formula & symmetry & system & method & remark & result \\
\hline
reactant complex of the gas-phase abstraction Ru(dmpd)2 + H → Ru(CH3C(CH2)CHC(CH2)CH2)(dmpd) + H2 & - & doublet; dmpd: 2,4-dimethylpentadienyl & PW6B95-D3(BJ)//ωB97X-D3(BJ) & not checked against measurements & enthalpy at 298 K with respect to the infinitely separated reactants -57.5 kJ/mol \\
caesium & P6$_{3}$/mmc & at the r2SCAN equilibrium geometry & r2SCAN + Boltzmann transport with a constant mean free path & this method missed its lab check & ordinary R$_{H}$ (B ∥ a, B → 0, 295 K) -7.45 ×10⁻¹⁰ m³/C; low-field ordinary Hall coeff. (295 K, B ∥ c, n-type negative) -6.78 ×10⁻¹⁰ m³/C; direction-averaged initial slope dρ_H/dB of the ordinary Hall resistivity at 295 K (negative if electron-like) -7.23 ×10⁻¹⁰ m³/C \\
amorphous InZnO_x (In/Zn = 1/3) & - & O atom (bonded to 1 In and 3 Zn; 3.68 Å from the defect) at interstitial H (charge -1; as H on metal; nearest metals Zn at 1.7 Å, Zn at 1.7 Å, Zn at 2.6 Å, In at 3.0 Å and Zn at 3.1 Å) & HSE06 on r2SCAN geometries & such values missed their lab check; a learned potential made the glass; usually not the lowest form at this charge; includes a lasting rearrangement of the glass & C_Q(¹⁷O) 2.84 MHz \\
a-WO$_{3}$ with 4.1 OH/nm² (W native oxide model) & - & reaction O-H* + HfCl4 → O-HfCl3* + HCl at a full inhibitor layer of acetic acid (bound by AcOH + OH* → C2H3O2* + H2O; 3.4 per nm²), surface cell area 1.46 nm², p = 10 Pa & transition-state theory on HSE06-D3(BJ)//r2SCAN+rVV10 & not checked against measurements; from a constrained structure, not a true saddle; one patch of a glass that a learned potential made; with estimated vibrations & log10 of the site-normalised net rate (s⁻¹) at 150 °C, parallel reactions not considered -6.4; log10 of the site-normalised net rate (s⁻¹) at 250 °C, parallel reactions not considered -3.4; log10 of the site-normalised net rate (s⁻¹) at 350 °C, parallel reactions not considered -2.9 \\
AlN(10$\bar{1}$0) with NH$_{2}$ and H coadsorbed one per site on all first-layer Al and N atoms respectively & - & band of the bend of NH bonded to three Al (12 modes per cell), slab model with a cell area of 0.9 nm² & rev-vdW-DF2 & not checked against measurements & out-of-plane IR intensity per cell 3.6 km/mol \\
B1 magnesium monoxide & - & carbon interstitial, in the energetically most favorable arrangement on its migration route & r²SCAN & not checked against measurements & isotropic elastic dipole in charge state +4 with the Fermi level at the VBM (positive for lattice expansion) 27.7 eV \\
β-Si3N4 & P63/m & Bi on Si's site, net spin 0 μB at charge +1 and 1 μB at charge 0 & HSE & one charge is never the lowest (negative U); such values missed their lab check & Franck–Condon shift d$_{FC}$ in charge state +1, from the geometry of charge state 0 0.86 eV; electron–phonon coupling strength (Huang–Rhys factor) in charge state +1, from the geometry of charge state 0 12; 1D effective phonon energy ħΩ, charge +1, +1/0 CCD 60 meV; Franck–Condon shift d$_{FC}$ in charge state 0, from the geometry of charge state +1 0.90 eV; electron–phonon coupling strength (Huang–Rhys factor) in charge state 0, from the geometry of charge state +1 14; 1D effective phonon energy ħΩ, charge 0, +1/0 CCD 58 meV \\
Be-Si co-doped wurtzite AlN with 12.5% Be and 12.5% Si on the cation sites & - & zero external stress, random alloy modelled by one Al$_{36}$Be$_{6}$Si$_{6}$N$_{48}$ SQS & r2SCAN+rVV10 & not checked against measurements & lattice constant a 3.053 Å; unit-cell dimension along the c axis 4.900 Å \\
amorphous In-Ga-Zn oxide (In:Ga:Zn = 1:3:2) & - & Ga atom (bonded to 4 O; 3.24 Å from the defect) at interstitial H (charge +1; as a hydroxyl; nearest metals Ga at 2.3 Å, Zn at 2.4 Å, Zn at 2.7 Å, Zn at 2.7 Å and Ga at 3.2 Å) & LAK on r2SCAN geometries & such values missed their lab check; a learned potential made the glass & quadrupole interaction constant C_Q of the ⁷¹Ga nucleus 31.9 MHz \\
cleavage of the Ga–As bond by H$_{3}$PO$_{4}$ in water for the Ga(OH)$_{2}$(H$_{2}$O)-AsH$_{2}$ cluster model of GaAs & - & 1 further explicit water, etchant at 1 mol/L, a path on which the metal first binds the new group & LC-ωPBE-D3(BJ)/SMD//B3LYP-D4 & this method missed its lab check; a structure keeps a stray imaginary mode; includes the metal's uptake of water; the metal may hold too few waters & free energy of the pre-reaction complex with respect to the isolated reactants at 25 °C -26.2 kJ/mol \\
Mg-Ti co-doped wurtzite AlN with 16.7% Mg and 16.7% Ti on the cation sites & - & (0001) layer biaxially strained by -3%, one Al$_{32}$Mg$_{8}$Ti$_{8}$N$_{48}$ quasirandom cell, no configurational averaging & r2SCAN+rVV10 & not checked against measurements & basal-plane static dielectric constant at fixed strain 8.99; static dielectric constant along c at fixed strain 10.58 \\
hexagonal lanthanum sesquioxide & P$\bar{3}$m1 & oxygen-site hydrogen, Wyckoff 1a site, coordinated by 6 La and 6 O, mean neighbour distance 2.94 Å & DD-RSH-CAM & a lower state may be missing; a further charge may be stable; this method missed its lab check & highest stable charge state 1 e \\
amorphous InZnO_x (In/Zn = 1/5) & - & Zn atom (with a share of the trapped electrons; neighbours O at 1.95, 1.99 and 2.02 Å; nearest metal Zn at 2.44 Å; 3.89 Å from the defect) at an O vacancy holding one H (charge -1; as H on metal; the missing O was bonded to 4 Zn; nearest metals Zn at 1.8 Å, Zn at 1.9 Å, Zn at 2.1 Å, Zn at 2.7 Å and Zn at 3.1 Å) & r²SCAN & such values missed their lab check; a learned potential made the glass; it may ionize in a larger cell; metals trap two of the electrons, and in HSE06 such forms are almost never as stable as charge +1 & ⁶⁷Zn NMR quadrupolar coupling parameter C_Q 24.8 MHz; asymmetry parameter of the nuclear quadrupole interaction 0.29 \\
Si-doped polar orthorhombic Hf$_{0.5}$Zr$_{0.5}$O$_{2}$ (Pca2₁) with Si on 6.25% of cation sites & - & Hf$_{15}$Zr$_{15}$Si$_{2}$O$_{64}$ SQS (one configuration), (111) film strained biaxially by -1%, collective polarization reversal, o-t-o path & r2SCAN+rVV10 & not checked against measurements; the tetragonal structure is distorted & ΔE(reversed − initial), same dopant site occupancy 11.4 meV per formula unit; c-axis spontaneous polarization, half the polarization change on switching 41.7 μC/cm²; P$_{s}$ (⊥ film plane) 24.7 μC/cm² \\
Br-covered TiN(100) at a coverage of 5.6 Br atoms/nm², starting from the clean surface & - & removal of one surface atom as TiBr4(g), in-plane supercell area: 0.71 nm2 & RPBE//r2SCAN+rVV10 & not checked against measurements; an upper bound & removal energy of the most easily removed site found, with surface species providing any ligands 3.00 eV \\
MoO$_{2}$Cl$_{2}$ adsorbed on the clean β-Ga$_{2}$O$_{3}$(010) surface & - & coverage 0.73 per nm², reacted: split into MoO2Cl (on Ga and O) and Cl (on Ga), 1 Mo-Cl bond opened & RPBE-D3//r2SCAN+rVV10 & not checked against measurements; the surface is metastable, as it has a lower form; other products may be lower & reactive adsorption energy from the gas (negative if exothermic) -3.55 eV \\